## NaCl-type HLi, under uniaxial strain of +1.6% in the [111] direction
PBEsol+D3(BJ) results
static dielectric constant: 13.1
measured: unstrained HLi (Fm-3m): static permittivity = 12.9 (table mostly at 300 K)